Calculated properties

Formula  Space group  System  Method  Remark  Result
clean NiSi(010) surface (indexed in Pnma with b as the shortest axis)  -  F atom (in C2F3O; bonded to C; one of 3 alike) of reacted CF3COOH (split into OH (on Si) and C2F3O (on Ni and Si)), 0.89 nm⁻² coverage  PBEsol ΔSCF on r2SCAN+rVV10 geometries  not checked against measurements; the thin slab distorts; the surface is metastable, as it has a lower form; other products may be lower  F 1s binding energy shift relative to F bonded to C in gas-phase CF3COOH (work function of the adsorbate-free surface added) -3.05 eV
β-Si3N4(0001) surface with 6.0 NH2 and 6.0 NH groups per nm²  -  F atom (in F5Mo; bonded to Mo; F-Mo 1.91 Å) of the adsorbed product of the step N-H* + MoF6 → N-MoF5* + HF, 0.67 nm⁻² coverage  HSE06 ΔSCF on r2SCAN+rVV10 geometries  not checked against measurements; the product may have lower forms; less sure, as electrons probably drifted into a level that the hole pulls down  F 1s binding energy minus that of F bonded to Mo in gaseous MoF6 -6.48 eV
monoclinic HfO2  P2_1/c  complex of an O vacancy and a substitutional F impurity at the O site (VO–FO), charge +1, on the O site with 4 Hf at 2.14 to 2.25 Å and the O site with 3 Hf at 2.04 to 2.14 Å, atom: F with 3 Hf at 2.15 to 2.28 Å and 6 O at 2.48 to 2.77 Å, part of the defect  r2SCAN ΔSCF  such values missed their lab check, which had only other elements  F 1s XPS chemical shift vs. F on the O site (q = +1) -0.09 eV; F 1s BE shift due to initial-state effects, relative to the F-on-O defect at q = +1 -0.03 eV; final-state component of the F 1s CLS (vs. F_O with q = +1) -0.06 eV
CH3-functionalized a-SiO2 with 4.1 Si-CH3 sites per nm²  -  F atom (bonded to C of the surface) of reacted ClF3 (split into ClF (with no bond to the surface), CH3F (with CH3 from the slab, with no bond to the surface) and F (on Si)), 0.69 nm⁻² coverage  HSE06 ΔSCF on r2SCAN+rVV10 geometries  not checked against measurements; one small patch, and a learned potential made the glass; other products may be lower  ΔE_B(F 1s) vs. the mean for inequivalent Cl-bound F in ClF3(g) -1.97 eV
amorphous Al2O3 surface with OH at an areal density of 7.2 nm⁻²  -  F atom (in a molecule with no bond to the surface; bonded to S; F-S 1.57 Å) of intact adsorbed SF4, 0.90 nm⁻² coverage  HSE06 ΔSCF on r2SCAN+rVV10 geometries  not checked against measurements; one small patch, and a learned potential made the glass; the surface is metastable, as it has a lower form; partly dissociated, with a bond stretched by over 18%; at best metastable, as a reacted form is lower; less sure, as electrons probably drifted into a level that the hole pulls down  E_B(F 1s) − E_B(F 1s of gaseous SF4, site bonded to S at 1.66 Å) 1.40 eV
silicon (111) surface with one CH3 bonded to every outermost atom  -  F atom (bonded to Si of the surface) of reacted BF3 (split into CH3BF2 (with CH3 from the slab, with no bond to the surface) and F (on Si)), 0.87 nm⁻² coverage  HSE06 ΔSCF on r2SCAN+rVV10 geometries  not checked against measurements; other products may be lower  F 1s binding energy minus that of F bonded to B in gaseous BF3 -5.27 eV
amorphous InGaZnO4 surface with OH at an areal density of 6.9 nm⁻²  -  F atom (bonded to Zn and Ga of the surface) of reacted NF3 (split into FNO (with O from the slab, with no bond to the surface), F (on Ga and Zn) and F (on Ga)), 0.86 nm⁻² coverage  PBEsol ΔSCF on r2SCAN+rVV10 geometries  not checked against measurements; one small patch, and a learned potential made the glass; the surface is metastable, as it has a lower form; other products may be lower  F 1s binding energy minus that of F bonded to N in gaseous NF3 -4.98 eV
4H-SiC  -  complex of interstitial O and interstitial F (O_i–F_i), 4H polytype, charge -1, on the C site with 4 Si at 1.88 to 1.90 Å, atom: F with 3 Si at 1.86 to 1.99 Å, 1 O at 2.21 Å and 5 C at 2.29 to 2.33 Å, part of the defect  HSE06 ΔSCF on r2SCAN geometries  such values missed their lab check, which had only other elements  F 1s XPS chemical shift vs. F on the C site (q = +1) -3.06 eV